With DFT-r2SCAN, we obtain for tetragonal TlLaO [P4/nmm] an intraband plasma frequency of 3.46 eV, an rms Fermi velocity ⟨v_F²⟩^(1/2) of 4.91 ×10⁵ m/s, a λ × ρ_0 of 23.4 ×10⁻¹⁶ Ω m², a ħω_p,min of 1.48 eV, a maximum plasma energy ħω_p of 4.11 eV and a ρ × λ (best axis) of 17.3 ×10⁻¹⁶ Ω m².
With DFT-r2SCAN, we obtain for BaZnSi [P63/mmc] an intraband plasma frequency of 1.69 eV, an rms Fermi velocity ⟨v_F²⟩^(1/2) of 3.58 ×10⁵ m/s, a λ × ρ_0 of 69.5 ×10⁻¹⁶ Ω m², a ħω_p,min of 0.99 eV, a maximum plasma energy ħω_p of 1.95 eV and a ρ × λ (best axis) of 56.5 ×10⁻¹⁶ Ω m².